amorphous zirconium strontium aluminum lanthanum oxynitride (Zr$_{0.45}$Sr$_{0.33}$Al$_{0.17}$La$_{0.05}$O$_{0.813}$N$_{0.498}$)
functional: r2SCAN+rVV10
remark: a learned potential made the glass; this method failed its lab check; its conductivities tend to be low
harmonic Allen-Feldman heat conductivity at room temperature: 0.727 W/mK
heat diffusivity at room temperature: 0.352 mm²/s